DFT results

With ωB97M-V/SMD//B3LYP-D4 with no outer waters, we obtain for [Hf(C4H6NO4)(OH)3(H2O)2] (solvent: water) (distorted octahedral, singlet, ligand bound by 1 carboxyl O, protonated at amine N; ligand, in any protonation state: L-aspartate) a net atomic charge of hafnium from intrinsic atomic orbitals of 1.72 e, an intrinsic atomic orbital charge on the L-aspartate ligand of -0.48 e, a ⟨q_IAO⟩ of the H₂O ligands of 0.11 e, a mean IAO charge of the hydroxo ligands of -0.48 e and an IAO charge on the most positive H of 0.431 e.